RuCl2(CO)2(a) → RuCl(CO)2(a) + Cl(a) on the Ru(0001) facet | harmonic transition-state theory on RPBE//rev-vdW-DF2 | log10 of the forward rate constant in s⁻¹ (200 °C) 11.8 | log10 of the forward rate constant in s⁻¹ (300 °C) 12.0 | log10 of the forward rate constant in s⁻¹ (400 °C) 12.1 | log10 of the backward rate constant in s⁻¹ (300 °C, per site at unit coverages) 11.0